Calculated properties

Task: estimate the RPBE//rev-vdW-DF2 result for the reaction SiN(CH3)2* + H* → HN(CH3)2* + Si* on Si-terminated ZrSi2(021) (axes c < a < b) (remark: the saddle is only one stage's, and another may be higher; DFT didn't follow the whole path).
Answer: reaction barrier referenced to the separately adsorbed reactants 1.97 eV